Calculated properties

1. As<sub>2</sub>Se<sub>3</sub> glass, reaction As-As + HF → As-F + H-As of one molecule with one As-As bond, at a single 2.55 Å bond chosen to give a low transition state, with the attacked As bonded to 2 Se and 1 As and the departing As bonded to 2 Se and 1 As at 101° and 103° to the bond: PBE0-D3(BJ) on r2SCAN+rVV10 geometries (remark: barely checked against measurements; a learned potential made the glass; other bonds change too; probably about 0.2 eV too low, to judge by coupled cluster on molecules; the highest of 3 saddles) transition-state energy (relative to the free gas and the empty glass) 0.92 eV, activation barrier (from the molecule's lowest state beside the bond) 1.36 eV
2. hydrogenated a-Si containing 10 atomic percent hydrogen (represented by H<sub>12</sub>Si<sub>108</sub>), reaction Si-Si + HCl → Si-Cl + H-Si of one molecule with one Si-Si bond, d(Si–Si) = 2.29 Å for a single typical bond, attacked Si: 1 H, 3 Si, leaving Si: 4 Si at 103/113/123° to the bond: PBE0-D3(BJ) on r2SCAN+rVV10 geometries (remark: barely checked against measurements; a learned potential made the glass; some cells of the glass have a lower form; probably about 0.2 eV too low, to judge by coupled cluster on molecules; the attacked bond doesn't fully break) transition-state energy (relative to the free gas and the empty glass) 0.92 eV
3. InGaZnO<sub>4</sub> glass, reaction In-O + H2S → In-SH + H-O of one molecule with one In-O bond, single representative site, r(In–O) = 2.12 Å, 5 O on the attacked In, 4 In on the leaving O, angles to the bond 90°/99°/117°: rev-vdW-DF2 on r2SCAN+rVV10 geometries (remark: barely checked against measurements; a learned potential made the glass; other bonds change too; probably about 0.2 eV too low, to judge by coupled cluster on molecules; the search is unsure in glasses with a metal; the attacked bond doesn't fully break) transition-state energy (relative to the free gas and the empty glass) 3.97 eV
4. amorphous Si<sub>42</sub>C<sub>10</sub>O<sub>64</sub> cell representing H-free SiOC with 9 at.% C, reaction Si-C + H2S → Si-SH + H-C of one molecule with one Si-C bond, r(Si–C) = 1.97 Å, one bond chosen for a low product energy, attacked SiO_3C_1, leaving CSi_4, angles to the bond 100°, 110°, 111°: r2SCAN+rVV10 (remark: barely checked against measurements; the glass is a bond-switching model; probably about 0.2 eV too low, to judge by coupled cluster on molecules; the highest of 2 saddles) transition-state energy (relative to the free gas and the empty glass) 1.81 eV, activation barrier (from the molecule's lowest state beside the bond) 2.26 eV
5. TiO<sub>2</sub> glass, reaction Ti-O + H2S → Ti-SH + H-O of one molecule with one Ti-O bond, for cleavage of one 1.88 Å bond selected for a low transition-state energy, where the attacked Ti has 6 O neighbors and the departing O has 3 Ti neighbors, with angles of 94° and 131° to the bond at that O: rev-vdW-DF2 on r2SCAN+rVV10 geometries (remark: barely checked against measurements; a learned potential made the glass; other bonds change too; probably about 0.2 eV too low, to judge by coupled cluster on molecules; the search is unsure in glasses with a metal; the attacked bond doesn't fully break; includes a lasting rearrangement of the glass; a higher saddle may lie on the way) transition-state energy (relative to the free gas and the empty glass) 0.86 eV
6. amorphous SiBCN with 8 at.% H (Si<sub>28</sub>B<sub>24</sub>N<sub>54</sub>C<sub>8</sub>H<sub>10</sub> model), reaction Si-N + CH3OH → Si-OCH3 + H-N of one molecule with one Si-N bond, attack on Si bonded to 4 N, cleaving one typical 1.79 Å bond to N that links 3 Si, at 114° and 132° to that bond: rev-vdW-DF2 on r2SCAN+rVV10 geometries (remark: barely checked against measurements; the glass is a bond-switching model; other bonds change too; this glass's gap and easiest reactions may be those of defects; probably about 0.2 eV too low, to judge by coupled cluster on molecules; the attacked bond doesn't fully break) transition-state energy (relative to the free gas and the empty glass) 2.78 eV, activation barrier (from the molecule's lowest state beside the bond) 3.42 eV
7. amorphous Zr2Al2O7, reaction Al-O + H2 → Al-H + H-O of one molecule with one Al-O bond, at one 1.81 Å bond picked for a low product, with the attacked Al bonded to 5 O, and the leaving O to 2 Al and 1 Zr at angles of 104° and 136° to the bond: PBE0-D3(BJ) on r2SCAN+rVV10 geometries (remark: barely checked against measurements; a learned potential made the glass; probably about 0.2 eV too low, to judge by coupled cluster on molecules; the search is unsure in glasses with a metal; the attacked bond doesn't fully break) transition-state energy (relative to the free gas and the empty glass) 1.61 eV, activation barrier (from the molecule's lowest state beside the bond) 0.82 eV
8. hydrogenated amorphous silicon carbide (SiC:H) with 42% H (modelled as Si40C44H60), reaction Si-CH3 + CH3OH → Si-OCH3 + CH4 of one molecule with one Si-CH3 bond, at one 1.89 Å bond picked as typical, with the attacked Si bonded to 4 C, and the leaving C to 3 H and 1 Si at angles of 111°, 111° and 112° to the bond: r2SCAN on r2SCAN+rVV10 geometries (remark: barely checked against measurements; the glass is a bond-switching model; probably about 0.2 eV too low, to judge by coupled cluster on molecules) transition-state energy (relative to the free gas and the empty glass) 3.06 eV, activation barrier (from the molecule's lowest state beside the bond) 2.17 eV